Calculated properties

cubic diamond (carbon), beryllium at a substitutional site paired with beryllium at a substitutional site, charge 0, spin 1, about C3v symmetry, nucleus: C with 4 C at 1.54 Å, 2.45 Å from the atom with the most spin, mean of 6 alike
functional: r²SCAN on HSE06 geometries
remark: in a test radical the isotropic part was over 25% off the all-electron value
isotropic HFCC for ¹³C: 7.34 MHz
dipolar part of the ¹³C hyperfine interaction, (A∥ − A_iso)/2: 2.07 MHz

4H-SiC [P63mc], B on Si's site next to Cl on C's site, 4H polytype, charge -1, spin 1/2, on the hexagonal site of C and the quasi-cubic site of Si, about C1 symmetry, nucleus: C with 4 Si at 1.83 to 1.89 Å, 1.83 Å from the atom with the most spin
functional: r²SCAN on HSE06 geometries
remark: in a test radical the isotropic part was over 25% off the all-electron value
isotropic HFCC for ¹³C: 36.7 MHz
dipolar part of the ¹³C hyperfine interaction, (A∥ − A_iso)/2: 2.02 MHz